When an O atom (of a hydroxyl; neighbours Ga at 1.83 Å (which has 4 O), Zn at 1.98 Å (4 O); H at 1.002 Å; 1.0 Å from the defect) at an O vacancy holding two H (charge +2; as one H on metal and a hydroxyl; the missing O was bonded to 2 Ga and 1 Zn; nearest metals Ga at 1.9 Å, Ga at 1.9 Å, Ga at 2.9 Å, Zn at 3.0 Å and Zn at 3.3 Å) in amorphous Ga-Zn mixed oxide with a molar Ga-to-Zn ratio of 1:2 is calculated with LAK on r2SCAN geometries (remark: such values missed their lab check; a learned potential made the glass), the C_Q(¹⁷O) is 5.38 MHz and the quadrupolar asymmetry parameter η_Q is 0.65.

We ran r2SCAN on amorphous Ru₃₇Ta₃₇N₂₆ with one Ru atom replaced by Ga (mean across local environments, one per site) (remark: not checked against measurements; a learned potential made the glass; some hops differ from the host atom's; only 1 site gave a value; sites were chosen for an easy hop of the host's atom) and found that its binding energy with an adjacent ruthenium vacancy, positive when binding is favorable is -0.37 eV.

We ran HSE06 on Ti_Si-Nᵢ in 4H-silicon carbide [P6₃mc] (most stable configuration of each charge state) (remark: the spin is unsure; its two charges lie on unlike sites or axes; not checked against measurements) and found that its ε(+1/0) − E_VBM at ΔV/V = -1.5% (hydrostatic) is 0.582 eV, its ε(+1/0) − E_VBM at ΔV/V = +1.5% (hydrostatic) is 0.536 eV, its (+1/0) charge transition level above the VBM at -1% strain under uniaxial stress along [100], most favorable defect orientation is 0.524 eV and its (+1/0) charge transition level above the VBM at +1% strain under uniaxial stress along [100], most favorable defect orientation is 0.346 eV.

We ran HSE06 on r2SCAN geometries on an O atom (bonded to 1 Ga and 3 Zn; 2.93 Å from the defect) at an O vacancy holding two H (charge +2; as one H on metal and a hydroxyl; the missing O was bonded to 4 Zn; nearest metals Zn at 1.9 Å, Zn at 1.9 Å, Zn at 2.3 Å, Zn at 2.9 Å and Zn at 3.1 Å) in amorphous Ga-Zn oxide (Ga:Zn = 1:5) (remark: such values missed their lab check; a learned potential made the glass) and found that its C_Q(¹⁷O) is 2.83 MHz.